Simulation summary

Compound & Symmetry & System & Functional & Result \\
\hline
Li$_{12}$Bi$_3$Sb & Pm$\bar{3}$m & - & LDA & G$_{Hill}$ 28.13 GPa; polycrystalline Young's modulus (Hill) 66.29 GPa; maximum zone-centre phonon frequency ω$_{max}$ of the modelled cell 395.8 cm^-1; formation energy referenced to the Fm$\bar{3}$m phases of Li$_3$Sb and Li$_3$Bi 1.349 meV atom⁻¹; ν$_H$ 0.178 \\
AlCd & P$\bar{3}$m1 & 4 + 4 superlattice & HSE06 & cell volume per atom 20.0 Å³/atom \\
AgIn$_4$AlSe$_8$ & P$\bar{4}$2m & - & PBEsol & heat of formation -0.51 eV atom⁻¹ \\
GaAl$_2$P$_2$As & P3m1 & at 0.5 GPa & PBEsol & calculated band gap 1.25 eV \\
Ba3As2Bi & P-62m & - & PBEsol & bulk modulus B$_0$ 33 GPa \\
Cs$_2$AgAuTiS$_4$ & C222 & at 0.5 GPa & HISS+SOC & calculated minimum vertical band gap 3.083 eV \\
ZrFeRhGa & F$\bar{4}$3m & at 6 GPa & HSE06 & min. optical phonon freq. at Γ (imag. as negative) 205.1 cm^-1 \\
Mg3ZnZr4Rh4 & I4mm & - & r2SCAN+rVV10 & calculated band gap 0.00 eV \\